DFT results

MgTiCu2 (space group Fm-3m); r2SCAN meta-GGA; atomic volume: 14.4 Å³ per atom